Computed values

When the (11-20) surface of ZnGePAs (R3m) (5.9 Å film) is calculated with GGA-PBEsol, the surface energy is 0.75 J/m2.
We ran GGA-PBE on the TaMoCN(112̄0) surface (P3m1) (thickness t = 7.3 Å) and found that its work function is 3.85 eV.
When a neutral O interstitial in Pt5InP (P4/mmm) (28-atom cell, from the pure elements) is calculated with GGA-PBEsol, the defect formation energy is 1.57 eV.
When the TlBS₃(010) surface (P2₁/c) (thickness t = 5.9 Å) is calculated with HSE06@PBE, the ionization energy is 5.34 eV.